We ran ωB97X-D3(BJ) on gaseous Zr(NHtBu)(OMe)3⁻ (doublet, anion of: (tert-butylamido)trimethoxozirconium) (remark: the ion is at best metastable) and found that its minimum Hirshfeld spin population on a single methoxide ligand is 0.03 and its highest single-ligand methoxide spin population (Hirshfeld analysis) is 0.09.